Formula  Space group  Functional  Optical absorption per unit volume of a small spherical particle in water between 400 and 700 nm [μm²/μm³]  Optical absorption per unit volume of a small spherical particle in water between 700 and 1350 nm [μm²/μm³]
tetragonal Zr4ZnSb  P4/mcc  DFT (r2SCAN)  17  5.5
hexagonal Ti3Pt2In3  P-62m  DFT (r2SCAN)  15  4.0
trigonal Pt6AgZn10  P-31m  DFT (r2SCAN)  24  2.2
tetragonal Ir2AuGa2  P4/mbm  DFT (r2SCAN)  17  6.2
rhombohedral Ca3Pd7Zn2  R-3m  DFT (r2SCAN)  20  4.8
hexagonal BaSr2Zn6  P6/mmm  DFT (r2SCAN)  42  5.6
rhombohedral La8As3NTe4  R-3m  r2SCAN+rVV10  7.7  14
Zr2RhCu  P21/m  DFT (r2SCAN)  15  4.8
hexagonal ScTiSi  P-62m  DFT (r2SCAN)  15  5.6
Ba2InSn3  Fmmm  DFT (r2SCAN)  16  8.8
tetragonal VNi5Zn2  I4/mmm  DFT (r2SCAN)  11  2.4
Na  Im-3m  DFT (r2SCAN)  190  1.0
YCr2Si2  I4/mmm  DFT (r2SCAN)  12  5.2
tetragonal La2RhZn7  P-4m2  DFT (r2SCAN)  22  4.2
tetragonal SrIrGe  P4/nmm  r2SCAN+rVV10  20  9.1
Heusler Ni2MnSb  Fm-3m  DFT (r2SCAN)  13  9.2
tetragonal Zr5Si3  I4/mcm  DFT (r2SCAN)  15  6.6
Pd8Cu2Au3  P2/m  DFT (r2SCAN)  18  4.3
monoclinic Ba2PdIn2  C2/m  DFT (r2SCAN)  27  7.2
orthorhombic CaCu2Al10  Fmmm  DFT (r2SCAN)  6.6  1.9
tetragonal ordered SrCu2In0.5Ga1.5  P-4m2  DFT (r2SCAN)  29  4.3
PdAu6In  Amm2  DFT (r2SCAN)  25  2.9
trigonal Ag4InAl2  P3m1  DFT (r2SCAN)  9.3  2.9
rhombohedral La8P3OS4  R-3m  r2SCAN+rVV10  11  30
Pt5CdP  P4/mmm  DFT (r2SCAN)  13  3.8
orthorhombic Cu2PtGa  Pmmn  DFT (r2SCAN)  23  3.8
hcp Hf  -  DFT (r2SCAN)  12  4.5
La2MgIn  P4/mmm  DFT (r2SCAN)  18  4.4
tetragonal La5GeBi4  I4/m  r2SCAN+rVV10  13  8.5
hexagonal ZrCuGa  P6_3/mmc  DFT (r2SCAN)  12  4.7
Ba2Pd4Sn3  Cmce  DFT (r2SCAN)  24  7.2
LaNiCuZn  R3m  DFT (r2SCAN)  20  5.1